Computed values

crystal & space group & case & functional & remark & result \\
\hline
Au substituting for Cu in amorphous Cu₅₀Zr₅₀ & - & unweighted average over sites & RPBE on r²SCAN geometries & the same calculation in r2SCAN missed its lab check; a learned potential made the glass; some hops end in hardly any well; sites were chosen for an easy hop of the host's atom & activation energy offset from copper self-diffusion by vacancy hopping (migration energy difference minus vacancy binding energy) -0.17 eV \\
decomposition CHCHCHCHCHCCHCH* → CHCHCHCHCCHCH* + CH* on CuAl(001) in its η2 phase (Al/Cu-terminated, axes b < c < a) & - & - & optB88-vdW//rev-vdW-DF2 & the same calculation in rev-vdW-DF2 missed its lab check & forward activation barrier from the adsorbed reactant 1.66 eV \\
V_O–H complex near the interface of Al₂O₃ with Ga-terminated GaAs(001) & - & 0.1 Å into the amorphous Al2O3 from interface 1, the upper cation-terminated (001) face of GaAs against Al2O3 & HSE06 & one site in one model; includes a wider rearrangement of the stack; a lower structure may be missing; its depth differs with its charge; not checked against measurements & binding energy (BE) relative to gas-phase atomic H (E_F − E_VBM = 0 in GaAs, positive means bound) 2.64 eV; binding energy relative to an isolated H atom with the Fermi level at midgap of GaAs (positive = bound) 2.01 eV \\
amorphous In-Ga-Zn oxide (In:Ga:Zn = 5:1:6) & - & O atom (bonded to 2 In and 2 Zn; 3.45 Å from the defect) at an O vacancy (charge +2; the missing O was bonded to 2 In and 2 Zn; nearest metals In at 2.2 Å, Zn at 2.5 Å, Zn at 2.5 Å, Zn at 2.9 Å and Zn at 3.2 Å) & LAK on r²SCAN geometries & such values missed their lab check; a learned potential made the glass; includes a lasting rearrangement of the glass & ¹⁷O quadrupole coupling constant (C_Q) 1.81 MHz \\
amorphous indium-gallium oxide (1:1 In:Ga) & - & O atom (bonded to 4 In; to 3 In without the defect; 2.94 Å from the defect) at interstitial H (charge -1; as H on metal; nearest metals In at 1.8 Å, In at 2.1 Å, In at 3.1 Å, Ga at 3.3 Å and Ga at 3.3 Å) & HSE06 on r²SCAN geometries & such values missed their lab check; a learned potential made the glass; usually not the lowest form at this charge; includes a lasting rearrangement of the glass & ¹⁷O quadrupole coupling constant (C_Q) -4.38 MHz \\
the reaction SiH3CH3* → CH3* + SiH3* on Si-terminated NbSi2(10-12) precovered with 16.3 F per nm² & - & 1.53 nm² cell & optB88-vdW//rev-vdW-DF2 & the same calculation in rev-vdW-DF2 missed its lab check on clean surfaces' barriers; the layer has a lower arrangement that the search missed; the surface itself rearranges; the layer rearranges into a higher form than its reference, and a lower one may exist; may include a further rebuilding of the surface; a lower path, on which other bonds change too, may exist & saddle-point energy with respect to the gaseous reactant 4.37 eV \\
InAlP₂ & P4̄m2 & germanium dopant on an indium site & DD-RSH-CAM & a lower state may be missing; this method missed its lab check & (+/0) charge transition level above the VBM 1.96 eV; (+/0) charge transition level below the CBM 0.41 eV \\
amorphous In-Ga oxide (In:Ga = 1:2) & - & O atom (bonded to 2 In and 1 Ga at 1.85 to 2.12 Å), defect-free, quenched sample 4 & LAK on r²SCAN geometries & such values missed their lab check; a learned potential made the glass & ¹⁷O quadrupole coupling constant (C_Q) 4.79 MHz \\
amorphous Ga-Zn oxide (Ga:Zn = 2:1) & - & Ga atom (bonded to 4 O; 3.07 Å from the defect) at interstitial H (charge +1; as a hydroxyl; nearest metals Ga at 2.5 Å, Ga at 2.6 Å, Ga at 2.7 Å, Zn at 2.9 Å and Ga at 2.9 Å) & LAK on r²SCAN geometries & such values missed their lab check; a learned potential made the glass; includes a lasting rearrangement of the glass; the sign means little, as η is near 1 & ⁷¹Ga NMR quadrupolar coupling parameter C_Q 9.8 MHz \\
breakdown of Mo(PF₃)₆* into Mo(PF₃)₅* and PF₃* on an Mo(110) surface carrying a preadsorbed H layer of 4.6 atoms per nm² & - & periodic surface cell of 1.75 square nanometres & r²SCAN+rVV10//rev-vdW-DF2 & the same calculation in rev-vdW-DF2 missed its lab check on clean surfaces' barriers; only an estimate, as no saddle converged; it binds differently on the clean surface; the clean surface's value is doubtful & coverage-induced shift of the transition-state energy from its clean-surface value, both relative to the gas phase -1.08 eV \\
cyclo[CH₂CH₂CH₂CH₂CH₂CH₂CH₂CH₂]* on Pt(111) & - & - & r²SCAN+rVV10//rev-vdW-DF2 & the same calculation in rev-vdW-DF2 missed its lab check on binding energies & G_ads (harmonic), 10 Pa, 200 °C 0.11 eV; G_ads (harmonic), 10 Pa, 300 °C 0.37 eV; G_ads (harmonic), 10 Pa, 400 °C 0.62 eV \\
diamond(111), with one H on each top C atom & - & recoil ejection of C from the surface, kick along the outward normal to the C atom, which has 4 C-C bonds to the surface and lies 1.59 Å below the highest atom, 0.88 nm² cell at 0 K, one trajectory after a recoil of 25.55 eV & r²SCAN molecular dynamics & - & peak pull-back force F_max(C) 12.63 eV/Å; height gained by the carbon atom at the force maximum 1.51 Å; emission angle with respect to the normal at the moment the carbon escapes the surface 5 degrees; surface-parallel component of the C kinetic energy at escape 0.01 eV; kinetic energy in the slab upon escape of the carbon atom 6.32 eV; largest slab-atom displacement at the moment the ejected C comes clear 0.27 Å \\
vapor-phase exchange reaction [Pt(acac)2] + BCl₃ → [Pt(acac)Cl] + BCl₂OC(CH₃)(CHC(CH₃)(O)) & - & acac: acetylacetonate & ωB97X-D3(BJ) & - & Δ_rS(298 K, 1 bar) 51.8 J/(mol K); zero-point energy correction to the reaction enthalpy -3.5 kJ/mol \\
rupture of the Si–N linkage upon HF₂⁻ attack on Si(OH)₃–NHSiH₃ (a molecular model of silicon nitride) in aqueous media & - & 2 extra explicit H2O, [etchant] = 1 M, associative pathway & PBE0-D3(BJ)/SMD//B3LYP-D4 & this method missed its lab check; the change with temperature is unreliable; ωB97M-V's Si-N barriers are far below those from measured etch rates & log10(k_Eyring/s⁻¹) per bond at 80 °C with 1 mol/L etchant 3.9 \\
the gas-phase ion-pair formation e⁻ + Rh(allyl)(CO)2 → Rh(allyl)(CO)⁻ + CO⁺ + e⁻ & - & - & CCSD(T)//ωB97X-D3(BJ) & not checked against measurements & thermochemical reaction threshold ΔE(0 K) 14.96 eV \\
amorphous indium gallium zinc oxide with an atomic ratio of In:Ga:Zn = 3:2:1 & - & In atom (bonded to 6 O at 2.11 to 2.42 Å), defect-free, melt-quenched sample 7 & r²SCAN with semicore states & such values missed their lab check, which had only other elements; a learned potential made the glass & ¹¹⁵In quadrupolar coupling constant C_Q -103 MHz \\